DFT results

gas-phase dissociative electron attachment e⁻ + MoO2Cl(OtBu) → MoO2(OtBu) + Cl⁻ / B2GP-PLYP-D3(BJ)//ωB97X-D3(BJ) (remark: not checked against measurements) / thermochemical threshold energy at 0 K 0.96 eV
an isolated pair of neutral Ga and Sb atoms, lowest electronic state found, classical scattering by the repulsive part of the potential, Ga striking Sb at rest, by laboratory energy / scalar-relativistic r2SCAN (remark: not checked against measurements) / nuclear stopping cross section (at 157 eV) 325 eV Å² / nuclear stopping cross section (at 472 eV) 630 eV Å² / nuclear stopping cross section (at 1573 eV) 1180 eV Å² / nuclear stopping cross section (at 4718 eV) 1850 eV Å²
gaseous i-C3F7OCH3⁻, doublet, in loosely held pieces, anion of: heptafluoroisopropyl methyl ether / ωB97X-D3(BJ) / zero-point energy 1.956 eV
gaseous Si(OMe)3(OCH2CF3), name: trimethoxy(2,2,2-trifluoroethoxy)silane / binary-encounter-Bethe (BEB) theory on Hartree-Fock orbitals with an ωB97M-V threshold (remark: not checked against measurements) / total electron-impact ionization cross section at 100 eV 22.0 Å² / total electron-impact ionization cross section at 200 eV 19.0 Å² / total electron-impact ionization cross section at 500 eV 11.9 Å² / total electron-impact ionization cross section at 1000 eV 7.43 Å²
Nb [Im-3m], freestanding NW (wire axis ∥ [111], D = 0.75 nm), 7 atoms/cell / RPBE on rescaled r2SCAN geometries (remark: this method missed its lab check on elements' work functions) / work function 3.59 eV
reaction Mo((CH3)3CN)* + O* → Mo(CH3C(CH2)(CH3)N)* + OH* on Mo(321) / harmonic transition-state theory on optB88-vdW//rev-vdW-DF2 (remark: the same calculation in rev-vdW-DF2 missed its lab check on barriers) / log10 of the forward rate constant in s⁻¹ (200 °C, per site at unit coverages) -5.3 / log10 of the forward rate constant in s⁻¹ (300 °C, per site at unit coverages) -2.3 / log10 of the forward rate constant in s⁻¹ (400 °C, per site at unit coverages) -0.1 / log10 of the backward rate constant in s⁻¹ (300 °C, per site at unit coverages) 1.5
the gas-phase dissociation RhF2Cl → RhFCl + F / r2SCAN-D4//ωB97X-D3(BJ) (remark: not checked against measurements) / bond dissociation energy at 0 K 3.41 eV
amorphous In-Zn oxide (In:Zn = 2:1), O atom (bonded to 3 In at 2.14 to 2.18 Å), defect-free, quenched sample 2 / LAK on r2SCAN geometries (remark: such values missed their lab check; a learned potential made the glass) / quadrupole coupling C_Q of ¹⁷O 2.88 MHz
Cu [Fm-3m], (111) cleavage with F occupying interstitial sites on the fracture plane, fluorine sheet concentration 4.52/nm², equivalent to 1 in every 4 primitive planar cells, neutral supercell, split at an interlayer distance of 2.06 Å / r²SCAN (remark: not checked against measurements) / change in the relaxed work of separation per F atom (its segregation energy from the crystal to the new surface, negative if it embrittles) -3.20 eV / relative change in the relaxed work of separation (from the pure crystal's) -73.8 % / relaxed work of separation (both faces together) 0.825 J/m²
wurtzite Al0.67Sc0.33N(0001) film sandwiched between two Al(111) electrodes under short-circuit boundary conditions, 8 cation planes thick, ordered alloy with zigzag chains of the rarer cation, fcc Al strained to fit the film, abrupt single-domain model, with 1/3 F added for each outermost cation at its top interface, polarized toward the top interface, planes counted from the interface that the polarization points away from / r2SCAN+rVV10 (remark: not checked against measurements; an electrode reconstructed) / out-of-plane polar cation-anion offset in cation plane 7 0.49 Å / out-of-plane polar cation-anion offset in cation plane 8 0.53 Å
clean silicon (001) surface with a 2×1 reconstruction, reaction InCH3(g) → InCH3* (adsorption of a growth species), in-plane supercell area 2.36 nm² / RPBE//r2SCAN+rVV10 (remark: not checked against measurements) / adsorption energy (negative if bound) -1.45 eV
Ru [P63/mmc], self-supporting film (orientation (10-10), thickness 0.7 nm), 6 atomic layers thick, both surfaces Ru-terminated and cut 0.78 Å above the subsurface layer, top surface covered by an ordered F overlayer of 8.7 atoms nm⁻² / r²SCAN (remark: not checked against measurements; magnetic here, unlike the bulk, perhaps spuriously) / adsorption energy per F atom (against ½ F2, negative if bound, without zero-point energy) -3.13 eV
an isolated pair of neutral Cr and Ge atoms, lowest electronic state found, relative to the separate atoms / scalar-relativistic CCSD(T) (remark: not checked against measurements) / interaction energy (0.25 Å apart) 8211.3 eV / interaction energy (0.3 Å apart) 5332.0 eV / interaction energy (0.35 Å apart) 3666.6 eV / interaction energy (0.4 Å apart) 2557.9 eV / interaction energy (0.45 Å apart) 1765.8 eV / interaction energy (0.5 Å apart) 1250.1 eV
bare W(110), reaction Ti(NMe2)4 → Ti(NMe2)3* + NMe2* (Ti(NMe2)4 = tetrakis(dimethylamido)titanium), 1.13 nm² cell, gas at 10 Pa / transition-state theory on optB88-vdW//r2SCAN+rVV10 (remark: r2SCAN+rVV10 missed its lab check on sticking probabilities; with estimated vibrations) / log10 of the rate constant of the reaction from the adsorbed state in s⁻¹ (250 °C) 8.0
cuprite (Cu2O), substitutional Be on the Cu site / HSE (remark: this method missed its lab check) / highest stable charge 1 e / lowest stable charge -1 e
N + Cl dissociation channel of the isolated NCl molecule / B2GP-PLYP-D3(BJ)//ωB97X-D3(BJ) (remark: not checked against measurements) / bond dissociation energy at 0 K 2.65 eV
InGaZnO4 (amorphous, quench rate = 3 K/ps), O atom (bonded to 1 In and 2 Ga; to 2 Ga and 1 Zn without the defect; 1.94 Å from the defect) at an O vacancy (charge +2; the missing O was bonded to 2 Ga and 2 Zn; nearest metals Ga at 2.1 Å, Zn at 2.2 Å, Zn at 2.3 Å, Ga at 2.3 Å and In at 3.4 Å) / LAK on r2SCAN geometries (remark: such values missed their lab check; a learned potential made the glass; the sign means little, as η is near 1) / quadrupole coupling C_Q of ¹⁷O 3.62 MHz
C2H2/c-TaN(100), clean surface, distorted, molecularly adsorbed at 0.65 per nm² / r2SCAN+rVV10 (remark: this method missed its lab check; the thin slab distorts; the surface is metastable, as it has a lower form; a bond of the surface opens) / adsorption energy (negative if bound) -2.65 eV
bare Co(0001) surface, ordered monolayer of the sulfonic acid C8H18O3S (R-SO3H → RSO3* + ½ H2, R = octyl) / BEEF-vdW on rev-vdW-DF2 geometries (remark: this kind of calculation missed its lab check) / packing density with the lowest energy per molecule (out of 3.17, 3.81 and 4.76) 3.17 molecules/nm²
perovskite LaAlO3, (110) film at +2% biaxial strain, space group C2/c, pseudocubic axes a ≤ b, single domain at 0 K and fixed strain / GGA-PBEsol (remark: not checked against measurements) / permittivity between fields of ±1 MV/cm (normal to the film) 27.5 / polarization induced by 1 MV/cm (normal to the film) 2.35 μC/cm² / energy density stored at 1 MV/cm (normal to the film) 1.17 J/cm³
cubic GaP, interstitial H, q = -1 / HSE / distance from H to P (the 4th to 6th nearest P) 2.80 Å / stretching force constant between H and P (the 4th to 6th nearest P) 0.8 eV/Å²
O vacancy with added N near the amorphous Al2O3/amorphous InGaZnO4 interface, at a depth of 1.4 Å in amorphous Al2O3 from interface 2 / HISS (remark: one site in one model; a metastable level in HSE06; includes a wider rearrangement of the stack; the same calculation in HSE06 missed its lab check) / transition level above valence band of amorphous InGaZnO4 (+3/+2) 2.26 eV
organosilicate glass (SiCOH) with two methyl groups to three Si (modelled as Si27C18O45H54), reaction Si-O + CH3OH → Si-OCH3 + H-O of one molecule with one Si-O bond, at one 1.63 Å bond picked for a low transition state, with the attacked Si bonded to 4 O, and the leaving O to 2 Si at an angle of 134° to the bond / transition-state theory on r2SCAN+rVV10 (remark: not checked against measurements; the glass is a bond-switching model; no tunnelling or back reaction) / log10 of the prefactor in s⁻¹ (including the zero-point term, 25 °C) 13.3 / log10 of the rate constant in s⁻¹ (once the molecule is beside the bond, 400 °C) 2.2 / log10 of the rate per bond in s⁻¹ (in equilibrium with the gas at 1 bar, 400 °C) -1.8 / log10 of the prefactor in s⁻¹ (including the zero-point term, 400 °C) 12.3 / log10 of the rate constant in s⁻¹ (once the molecule is beside the bond, 900 °C) 6.2 / log10 of the rate per bond in s⁻¹ (in equilibrium with the gas at 1 bar, 900 °C) 1.0
molybdenum incorporated on the aluminum sublattice at the Σ5 (310) symmetric tilt grain boundary about [001] in CsCl-type NiAl, with 1.29 solute atoms per square nanometre / RPBE (remark: not checked against measurements) / segregation energy from the same sort of site in bulk NiAl (negative if bound) (most stable site) -0.36 eV